First-principles data

formula & symmetry & functional & E_form [eV/atom] \\
\hline
La3Ni3Si & C2/m & r²SCAN & -0.4 \\